First-principles data

Formula & Space group & System & Method & Calculated bandgap energy [eV] & experimental value \\
\hline
AlIrO4 & I41md, No. 109 & - & MN15-L & 0.0 & - \\
Fe2Ir4Cu3 & C2/m & - & DFT (PBEsol) & 0.0 & - \\
GaBi2SbTe6 & Pm, No. 6 & on the lattice of Bi2InSbTe6 & rVV10 & 0.0 & - \\
InZnSiN3 & Cc, No. 9 & - & LMBJ & 2.6 & - \\
HgI2 & Cmc21 & - & rev-vdW-DF2 & 1.8 & band gap 2.39 eV (β) \\
RuCrSb2 & Pmc21 & spins 90° spiral & DFT (PBEsol) & 0.0 & - \\
Ta2Pb2O7 & Fd-3m, No. 227 & on the lattice of Ca2Ta2O7 & DD-RSH-CAM & 2.4 & - \\
Mo6Ta & I4/mmm, No. 139 & - & HSE06 hybrid DFT & 0.0 & - \\